Calculated properties

| Formula | Space group | Functional | Total magnetic moment per atom [Bohr magnetons per atom] |
|---|---|---|---|
| BaI3Br | P21 | r2SCAN+rVV10 | 0.00 |
| SnHgLi2Se4 | I-42m | DFT-r2SCAN | 0.00 |